DFT results

Compound & Space group & System & Method & Result \\
\hline
Cs3PtF5 & P4/mbm & - & MACE-MPA-0 (machine-learned potential) & C11 27.74 GPa; C12 17.02 GPa; C13 15.53 GPa; C33 36.40 GPa; C44 -2.04 GPa \\
tetragonal AlYLa₂O₆ & No. 123 & - & AM05 & calculated energy gap 1.8 eV \\
hexagonal InFe₂Sb & No. 187 & - & PBEsol & density of states N(E) averaged over approximately EF ± 0.4 eV 0.814 states/eV per atom; spin polarisation of the electronic states near the Fermi level -29.82 %; maximum local spin moment 2.172 Bohr magnetons \\
hexagonal VBaSe₃ & No. 194 & spins alternating (0001) planes & PBEsol & density of states N(E) averaged over approximately EF ± 0.2 eV 0.933 states/eV per atom; maximum local spin moment 0.736 Bohr magnetons; energy relative to the ferromagnetically initialized configuration 33.63 meV per V atom \\